DFT results

AlI3* dissociation into AlI2* and I* on Al-terminated Al3Ti(110) with 8.6 preadsorbed Br atoms per nm² (supercell area of 1.4 nm²) was studied in RPBE//rev-vdW-DF2 (remark: the layer has a lower arrangement that the search missed; the surface itself rearranges; counts from the reactant's rearranged layer; the top may be too high, as its layer is in a higher form than the reactant's; may include a further rebuilding of the surface), where its energy of the transition state relative to the gas-phase reactant equals 1.98 eV.
Within r2SCAN on HSE06 geometries, a defect pair of Si at the Hf position and Ga at the Hf position in HfZrO4 (HZO) (Pc, No. 7) (polar orthorhombic phase, Hf and Zr in alternate (001) planes, charge 0, spin 1/2, about C1 symmetry, nucleus: O with 1 Ga at 1.89 Å, 1 Zr at 2.15 Å and 1 Hf at 2.22 Å, 2.99 Å from the atom with the most spin) (remark: a lower, rearranged state exists) is found to have a quadrupole coupling eQVzz/h of ¹⁷O of -3.83 MHz and a net spin on the atom (in its Voronoi cell) of 0.021 electrons.
The reaction Zr-O + H2 → Zr-H + H-O of one molecule with one Zr-O bond in amorphous-phase Zr2Al2O7 (one representative scissile bond (2.21 Å), attacked Zr centre bound to 7 O, leaving-group O bound to 2 Al and 1 Zr at 97° and 139° to the scissile bond) was studied in r2SCAN on r2SCAN+rVV10 geometries (remark: not checked against measurements; a learned potential made the glass; the search is unsure in glasses with a metal), where its energy of the molecule beside the bond before it reacts (relative to the free gas and the empty glass) equals 1.20 eV.
Within HSE06, an interstitial Au atom in rhombohedral germanium telluride is found to have a distance from the Au atom to its nearest neighbour, Ge (charge -1) of 2.43 Å.
Within RPBE//rev-vdW-DF2, the reaction SiHCl3* → SiHCl2* + Cl* on Si-terminated NiSi2(111) precovered with 1.7 PF3 per nm² (1.15 nm² cell) (remark: DFT didn't follow the whole path) is found to have an energy of the transition state relative to the gas-phase reactant of 0.97 eV.
interstitial O near the interface of amorphous Al2O3 on bixbyite In2O3(001) (0.4 Å into the amorphous Al2O3 from interface 2, bonded to 2 Al + 1 In at charge +2, bonded to 4 Al at charge -2) was studied in HSE06 (remark: one site in one model; the defect moves or rebonds away from this site; its depth differs with its charge; this method missed its lab check), where its transition level above valence band of bixbyite In2O3 (+1/0) equals 1.06 eV, its transition level below conduction band of bixbyite In2O3 (+1/0) equals 1.54 eV, its transition level above valence band of amorphous Al2O3 (+1/0) equals 0.67 eV, its transition level below conduction band of amorphous Al2O3 (+1/0) equals 4.77 eV, its transition level above valence band of bixbyite In2O3 (0/-2) equals 2.44 eV and its transition level below conduction band of bixbyite In2O3 (0/-2) equals 0.16 eV.
The reaction GaCl3(g) → GaCl2* + Cl* (dissociative adsorption) at two atoms of one trimer (bare As and bare As) on clean GaAs(111)B-2×2 (1.66 nm² cell) was studied in transition-state theory on HSE06-D3(BJ)//r2SCAN+rVV10 (remark: r2SCAN+rVV10 missed its lab check on barriers), where its log10 of the rate of crossing the barrier in s⁻¹ (from the gas at 1 Torr, per free site, 400 °C) equals -0.3, its log10 of the rate of crossing the barrier in s⁻¹ (from the gas at 1 Torr, per free site, 550 °C) equals 0.2, its log10 of the rate of crossing the barrier in s⁻¹ (from the gas at 1 Torr, per free site, 700 °C) equals 0.5, its log10 of the rate constant of crossing the barrier in s⁻¹ (from the adsorbed state, 400 °C) equals 3.0, its log10 of the rate constant of crossing the barrier in s⁻¹ (from the adsorbed state, 550 °C) equals 4.8 and its log10 of the rate constant of crossing the barrier in s⁻¹ (from the adsorbed state, 700 °C) equals 6.1.
Within r2SCAN+rVV10, the reaction O-H* + Co(acac)2 → O-Co(acac)* + Hacac (first ligand exchange) on hydroxylated α-cristobalite SiO2(101) with 4.9 single silanols per nm² (1.63 nm² supercell) is found to have a length of the new Co-O bond in the product of 1.81 Å.
One impact of a neutral 25 eV Ar atom on β-Si3N4(0001) covered with NH2 (6.0 nm⁻²) and NH (6.0 nm⁻²) (normal impact, aimed 0.1 Å from the top Si atom, perpendicular distances of the path 0.52 Å to H 0.9 Å above the top and 0.98 Å to N level with the top, slab temperature 0 K, depth zero at the host's highest atom, positive into the slab, negative above) was studied in r2SCAN molecular dynamics (remark: one trajectory, not a mean), where its gain in potential energy (at 44.5 fs) equals 13.85 eV, its gain in potential energy (at 46.9 fs) equals 15.08 eV, its gain in potential energy (at 87.7 fs) equals 14.07 eV, its gain in potential energy (at 118.4 fs) equals 10.31 eV, its gain in potential energy (at 133.1 fs) equals 9.09 eV and its gain in potential energy (at 163.2 fs) equals 9.36 eV.
Within PBEsol ΔSCF on r2SCAN+rVV10 geometries, a surface N atom (bonded to 5 Ti, and to Si of the adsorbate; 0.3 Å above the adsorbate-free surface's top heavy atom) beside intact adsorbed Si(nPr)(OMe)3 on bare TiN (100) substrate (coverage 0.56 × 10¹⁴ cm⁻²) (remark: its lab check passed, but had no case like this) is found to have a core-level N 1s binding energy (from the Fermi level, calibrated to one measured line) of 397.43 eV and a core-level N 1s binding-energy shift (relative to the substrate's own line) of 0.00 eV.
Within r2SCAN+rVV10 on rescaled rev-vdW-DF2 geometries, interstitial F in the subsurface of Si/Ti-terminated Ti5Si3(0001) (2.1 × 10¹⁴ F atoms/cm², most stable position in the 2.15–4.3 Å depth range) (remark: the same calculation in rev-vdW-DF2 missed its lab check on pure metals; the slab may have a lower magnetic state; reference state: not fully relaxed) is found to have an energy relative to F on the surface of 1.18 eV.
Within HSE06 at r2SCAN's lattice, a defect pair of S at the O position and Ca at the Hf position in monoclinic hafnium oxide (charge +4, at a 3-fold site of O, C1 symmetry, local vibrational mode: the 3rd highest of 3) (remark: its lab check passed, but had no case like this; the structure may be metastable in r2SCAN; may lie within the host's longitudinal optical band) is found to have a harmonic wavenumber of 911 cm-1.
Within HSE06, Ca on Al's site next to O on N's site in wurtzite AlN (P63mc) (charge +1, spin 1/2, about C1 symmetry, nucleus: N with 3 Al at 1.90 to 1.94 Å and 1 Ca at 2.22 Å, with the most spin) is found to have a principal ¹⁴N hyperfine value (smallest in size) of -12.4 MHz, a principal ¹⁴N hyperfine value (middle in size) of -12.5 MHz, a principal ¹⁴N hyperfine value (largest in size) of 94.8 MHz and a core-polarization part of the isotropic ¹⁴N hyperfine coupling of -35.5 MHz.
Be on Al's site next to interstitial H in zinc-blende AlAs (F-43m) (in its lowest form at each charge) was studied in HSE06 (remark: not checked against measurements), where its relaxation volume (charge 0) equals -0.8 Å³, its slope of the formation energy with tensile biaxial strain in the (001) plane (charge 0) equals 4 meV/%, its slope of the formation energy with tensile strain under uniaxial stress along [110] (charge 0, minimum over orientations) equals -11 meV/% and its slope of the formation energy with tensile strain under uniaxial stress along [110] (charge 0, maximum over orientations) equals 15 meV/%.
Within r²SCAN, 3C-SiC (F-43m) with Se on 3.12% of the Si sites (1.5×10²¹ cm⁻³) (periodic array of neutral dopants, at the undoped r2SCAN lattice, site symmetry -43m, no spin-orbit coupling) (remark: the same calculation in HSE06 missed its lab check; another form is close in energy, and other methods may prefer it; the mass is rough, as the band is strongly mixed) is found to have an optical effective mass of the electrons of 0.554 m_e and a unscreened plasma energy of 2.74 eV.
Within r2SCAN on r2SCAN+rVV10 geometries, an O atom (bonded to H and O, and to Cu of the surface) of intact adsorbed HO2 on Cu(111) (clean surface) (coverage 1.14 × 10¹⁴ cm⁻²) (remark: at best metastable, as a reacted form is lower) is found to have a Bader charge of O (ground state) of -0.71 e, a Bader charge of O (with the core hole, counting its charge) of -0.60 e and an adsorbate's gain of Bader electrons with the core hole (which overstates the charge transfer) of 0.81.
a free-standing (100) film of 6 cation layers cut from polar orthorhombic (Pca21) Hf0.5Zr0.5O2 (polar axis c, Hf and Zr in alternate planes, 1×2 cell, bare, doped with 2 Lu for Hf and 1 O vacancy per 51 Å² cell, dopants in the second cation layer at the face with the lower vacuum level before doping) was studied in r2SCAN+rVV10 (remark: not checked against measurements; the doped film is only metastable; the k-mesh can miss a band edge; 4f levels left out), where its ionisation energy (face with the higher vacuum level before doping) equals 7.59 eV, its ionisation energy (face with the lower vacuum level before doping) equals 7.92 eV, its electron affinity (face with the higher vacuum level before doping) equals 4.08 eV, its electron affinity (face with the lower vacuum level before doping) equals 4.41 eV and its calculated band gap (counting any surface states) equals 3.5 eV.
O_i near the a-SiO2/a-InGaZnO4 interface (4.7 Å into the amorphous InGaZnO4 from interface 1, bonded to 1 In + 1 O + 1 Zn at charge +2, bonded to 1 Ga + 1 In + 1 Zn at charge -2, Fermi level at the VBM of amorphous InGaZnO4, against O2 molecules) was studied in HSE06 (remark: one site in one model; not checked against measurements), where its formation energy (charge 0) equals 1.07 eV.
A defect pair of Y at the Ge position and F at the O position in α-quartz germanium dioxide (P3_121, No. 152) (charge 0, atom: O with 1 Ge at 1.71 Å and 1 Y at 2.08 Å, 2.1 Å from the defect) was studied in HSE06 ΔSCF on r2SCAN geometries (remark: such values missed their lab check), where its core-level O 1s binding-energy shift (relative to the perfect crystal) equals -1.63 eV.
The reaction Y-O + NH3 → Y-NH2 + H-O of one molecule with one Y-O bond in amorphous-phase Y2O3 (at one 2.12 Å bond picked for a low transition state, with the attacked Y bonded to 5 O, and the leaving O to 4 Y at angles of 96°, 98° and 160° to the bond, with the molecule beside it, before it reacts) was studied in r2SCAN+rVV10 (remark: a learned potential made the glass; other bonds change too), where its distance from the attacked Y to the leaving O equals 2.31 Å, its distance from the attacked Y to the molecule's N equals 2.66 Å, its distance from the molecule's N to the transferred H equals 1.05 Å and its distance from the leaving O to the transferred H equals 1.78 Å.
Within HSE06 ΔSCF on r2SCAN geometries, an O atom (neighbours Ga at 1.80 Å (which has 4 O), Ga at 1.86 Å (4 O), Ga at 2.27 Å (4 O); 2.59 Å from the defect) at an O vacancy (charge 0; the missing O was bonded to 2 In and 1 Ga; nearest metals Ga at 1.4 Å, In at 2.0 Å, In at 2.0 Å, Ga at 3.1 Å and Zn at 3.1 Å) in low-density amorphous InGaZnO4 (4.75 g/cm³) (remark: not checked against measurements; a learned potential made the glass) is found to have a core-level O 1s binding-energy shift (relative to its element's mean in the defect-free film) of -0.16 eV.
Within r2SCAN molecular dynamics, one impact of a neutral 25 eV Cl atom on (100)-oriented silicon with 13.5 × 10¹⁴ fluorine atoms/cm² added to its bare p(2×2) asymmetric-dimer surface (normal incidence, aimed 0.1 Å from the highest Si atom, on a line passing 1.30 Å from F 0.8 Å above the top and 1.50 Å from F 0.6 Å above the top, slab at 0 K, depth measured below the host's highest atom, negative above it) (remark: one trajectory, not a mean) is found to have a kinetic energy of the slab (at 58 fs) of 14.40 eV, a kinetic energy of the slab (at 99.3 fs) of 7.92 eV, a kinetic energy of the slab (at 140.2 fs) of 8.20 eV, a kinetic energy of the slab (at 182 fs) of 9.30 eV, a kinetic energy of the slab (at 263.6 fs) of 9.37 eV and a kinetic energy of the slab (at 303.8 fs) of 10.06 eV.
an extra Ni atom in borophosphosilicate glass with 3 B and 2 P per 14 Si (total cell charge -1, mean over cells of the lowest-energy site) was studied in r²SCAN (remark: the glass is a bond-switching model), where its Bader charge of Ni equals 0.58 e and its net spin moment equals 1 μB.
Ti(OH)3–OTi(OH)3 + H2O (aqueous Ti–O cleavage, TiO2 cluster model) (hydrolysis in pure water, 4 additional explicit water molecules) was studied in PBE0-D3(BJ)/SMD//B3LYP-D4 (remark: this method missed its lab check; the change with temperature is unreliable; the metal has fewer neighbors than in many solids, so may react far more easily than its film; the metal may hold too few waters; ωB97M-V's barriers on metals are below measured ones; forms with a further bridge, which can be much lower, were left out), where its log10 of the Eyring rate per bond in s⁻¹ (80 °C, in pure water) equals 2.5 and its log10 of the Eyring rate per bond in s⁻¹ (160 °C, in pure water) equals 2.2.
A Ga atom (bonded to 4 O; 3.48 Å from the defect) at an O vacancy holding two H (charge 0; as two H on metals; the missing O was bonded to 2 In and 2 Ga; nearest metals Ga at 2.2 Å, In at 2.3 Å, In at 2.4 Å, Ga at 2.5 Å and In at 3.4 Å) in a-InGaZnO (In:Ga:Zn = 2:3:1) was studied in r²SCAN (remark: such values missed their lab check; a learned potential made the glass), where its quadrupole coupling C_Q of ⁷¹Ga equals -8.0 MHz and its field-gradient asymmetry η equals 0.16.
Within r2SCAN on r2SCAN+rVV10 geometries, a surface Zr atom (bonded to 6 O, and to N of the adsorbate; 1.5 Å below the adsorbate-free surface's top heavy atom) beside the adsorbed product of the step O-Hf(NMe2)3* + H2O → O-Hf(NMe2)2(OH)* + HNMe2 (earlier: Hf(NMe2)4 binds at O-H and loses NMe2 as HNMe2) on (-111)-oriented monoclinic ZrO2 after surface hydroxylation (4.5 × 10¹⁴ OH/cm² in bridging sites) (coverage 0.75 × 10¹⁴ cm⁻²) (remark: the product may have lower forms) is found to have a Bader charge of Zr (ground state) of 2.65 e and a Bader charge of Zr (with the core hole, counting its charge) of 2.68 e.
Within r²SCAN, an O atom (bonded to 3 In and 1 Zn; to 2 In and 1 Zn without the defect; 2.50 Å from the defect) at interstitial H (charge -1; as H on metal; nearest metals In at 1.9 Å, In at 2.0 Å, Zn at 2.3 Å, Zn at 2.8 Å and In at 3.2 Å) in amorphous In-Ga-Zn oxide (In:Ga:Zn = 3:1:2) (remark: not checked against measurements; a learned potential made the glass; usually not the lowest form at this charge; without the cell's charged background, about 0.2 eV higher per unit of positive charge; with the core hole its sign may differ) is found to have an initial-state O 1s binding-energy shift (relative to its element's mean in the defect-free film) of -0.37 eV and an initial-state O 1s binding-energy shift (relative to the same atom without the defect) of -0.41 eV.
Within r²SCAN, an O atom (of a hydroxyl; neighbours In at 2.17 Å (which has 5 O), Zn at 2.25 Å (5 O), In at 2.37 Å (5 O); H at 0.973 Å; 0.97 Å from the defect) at an O vacancy holding two H (charge +2; as one H on metal and a hydroxyl; the missing O was bonded to 1 In and 2 Zn; nearest metals Zn at 1.9 Å, Zn at 2.0 Å, In at 2.2 Å, Zn at 2.7 Å and Zn at 3.1 Å) in a-InGaZnO (In:Ga:Zn = 5:1:6) (remark: not checked against measurements; a learned potential made the glass; without the cell's charged background, about 0.2 eV higher per unit of positive charge; with the core hole its sign may differ) is found to have an initial-state O 1s binding-energy shift (relative to its element's mean in the defect-free film) of 0.67 eV and an initial-state O 1s binding-energy shift (relative to the same atom without the defect) of 1.01 eV.
Within B3LYP-D4/C-PCM, the transition state in the aqueous cleavage of the Zr-N bond of ZrF3-NHZr(OH)3 (a cluster model of the oxidised surface of a nitride of Zr) by acid hydrolysis with H3O⁺ (3 further explicit waters, etchant at 1 mol/L, hydrolysis; at this point: Zr-N breaks and H transfer) is found to have a Zr-N distance (bond to the leaving group) of 3.303 Å and a magnitude of the imaginary frequency of 49 cm-1.
Within r²SCAN, a defect pair of an interstitial H atom and a vacancy on the Si sublattice in zircon-type ZrSiO4 (net charge -3 e) is found to have a Bader charge of Zr (one atom 3.2 Å from the defect's centre) of 2.73 e, a Bader charge of O (one atom 3.2 Å from the defect's centre) of -1.49 e, a Bader charge of O (mean over 4 atoms 3.3 Å from the defect's centre) of -1.49 e, a Bader charge of Si (one atom 3.4 Å from the defect's centre) of 3.18 e, a Bader charge of O (one atom 3.4 Å from the defect's centre) of -1.49 e and a Bader charge of Zr (mean over 2 atoms 3.6 Å from the defect's centre) of 2.67 e.
Within B2GP-PLYP-D3(BJ)//ωB97X-D3(BJ), gaseous MgH(NiPr2) (name: (diisopropylamido)hydridomagnesium) (remark: not checked against measurements; the ion is at best metastable) is found to have an adiabatic electron affinity of 0.00 eV and an anion vertical detachment energy of 0.80 eV.
An ordered monolayer of the amine C6H7N (R-NH2 → RNH2*, R = phenyl) on bare θ-TaN(0001), ending in Ta (4.48 × 10¹⁴ molecules/cm², 2 per cell) was studied in optB88-vdW on rev-vdW-DF2 geometries (remark: not checked against measurements; the uncoated surface has a lower, rebuilt form; a ring has leant over, and binds through its carbons), where its reaction energy per molecule (from the uncoated surface and the gas, negative if favourable) equals -2.14 eV.